Crystal & Space group & System & Theory & Remark & Surface energy γ [J m⁻²] \\
\hline
Cu5 Pd6 V1 & Cmmm & (010) facet, 11.7-Å-thick slab & hybrid DFT (HSE06) & doubtful: it includes the strain energy of another functional's geometry & 1.38 \\